Calculated properties

rutile TiO2 with 1 Al_Ti and 1 H_i per 8-f.u. cell, lowest arrangement found, (110) film clamped to the lattice of RuO2, space group P1
functional: r2SCAN+rVV10
remark: not checked against measurements
O weight at the valence band maximum (VBM): 0.99
Ti contribution to the conduction band minimum: 0.94
O contribution to the conduction band minimum: 0.06

cubic BAs, beryllium-for-boron substitution, charge -1, no free-carrier scattering, 1e20 defects/cm³
functional: PBEsol (partly with r2SCAN force constants) + T-matrix and Boltzmann transport
remark: the same calculation in r2SCAN missed its lab check on dopants that give free carriers
average phonon-defect relaxation rate 1/τ at 1.5 THz, force-constant change only: 0.072 ns⁻¹
average phonon-defect relaxation rate 1/τ at 2 THz, force-constant change only: 0.24 ns⁻¹
average phonon-defect relaxation rate 1/τ at 3 THz, force-constant change only: 1.8 ns⁻¹
average phonon-defect relaxation rate 1/τ at 4 THz, force-constant change only: 16 ns⁻¹
average phonon-defect relaxation rate 1/τ at 6 THz, force-constant change only: 26 ns⁻¹
average phonon-defect relaxation rate 1/τ at 8 THz, force-constant change only: 23 ns⁻¹

a free-standing (100) film of 8 cation layers cut from tetragonal (P42/nmc) ZrO2, indexed on a 3.6 × 3.6 × 5.2 Å cell, at +1.5% biaxial strain, bare
functional: r2SCAN+rVV10
remark: not checked against measurements; it may have no barrier to the lower form; only metastable; the k-mesh can miss a band edge
mean electron affinity χ of the two faces, referenced to the bulk conduction band minimum: 2.43 eV

low-density non-crystalline InGaZnO4 (mass density 5.53 g/cm³), In atom (neighbours O at 2.04, 2.09, 2.29 and 2.44 Å; H at 1.72 Å; nearest metal Zn at 3.12 Å; 1.72 Å from the defect) at an O vacancy holding two H (charge 0; as two H on metals; the missing O was bonded to 2 In and 1 Zn; nearest metals In at 2.0 Å, Zn at 2.1 Å, In at 2.1 Å, Zn at 3.6 Å and Zn at 3.6 Å)
functional: HSE06 on r2SCAN geometries
remark: such values missed their lab check, which had only other elements; a learned potential made the glass
¹¹⁵In C_Q: -513 MHz
quadrupolar asymmetry parameter ηQ: 0.55

aqueous MoO2(OH)-OMoO2OH + H2O2 reaction (Mo–O cleaved, etchant O–O bond preserved, MoO3 cluster model), 3 further explicit waters, etchant at 1 mol/L, a path on which the metal first binds the new group
functional: LC-ωPBE-D3(BJ)/SMD//B3LYP-D4
remark: this method missed its lab check; the metal has fewer neighbors than in many solids, so may react far more easily than its film; the metal may hold too few waters; ωB97M-V's barriers on metals are below measured ones; forms with a further bridge, which can be much lower, were left out
ΔG‡ at 25 °C (maximum rise in G from the reactants or any prior minimum): 52.4 kJ/mol
decadic logarithm of the Eyring–Polanyi rate per bond in s⁻¹ at 25 °C with etchant at 1 mol dm⁻³: 3.6

dissociation of adsorbed Zn(C2H5) into adsorbed Zn and C2H5 on the Ru(0001) surface
functional: non-spin-polarized r2SCAN+rVV10//rev-vdW-DF2 in VASP
remark: the same calculation in rev-vdW-DF2 missed its lab check; these minima needn't be the lowest
Ea,fwd (from the adjacent pre-TS minimum): 0.258 eV
reverse activation energy relative to the adjacent product-side local minimum: 0.508 eV

amorphous oxide with a metal composition of In:Ga:Zn = 2:3:1, O atom (bonded to 2 In and 1 Ga; 3.48 Å from the defect) at an O vacancy holding one H (charge -1; as H on metal; the missing O was bonded to 1 In and 2 Ga; nearest metals Ga at 1.6 Å, Ga at 2.2 Å, In at 2.5 Å, Ga at 2.7 Å and Ga at 3.5 Å)
functional: HSE06 on r2SCAN geometries
remark: such values missed their lab check; a learned potential made the glass; it may ionize in a larger cell; metals trap two of the electrons, and in HSE06 such forms are almost never as stable as charge +1
¹⁷O quadrupolar coupling constant C_Q: 5.94 MHz

the reaction MoO(NH2)Cl4* → MoOCl4* + NH2* on Mo/N-terminated β-Mo2N(001)
functional: harmonic transition-state theory on RPBE//rev-vdW-DF2
remark: the barrier may be too low, as DFT didn't follow the whole path
log10 k_fwd (s⁻¹) at 200 °C: 7.2
log10 k_fwd (s⁻¹) at 300 °C: 8.1
log10 k_fwd (s⁻¹) at 400 °C: 8.8
log10 of the reverse rate constant in s⁻¹ at 300 °C, per site at unit coverages: -12.0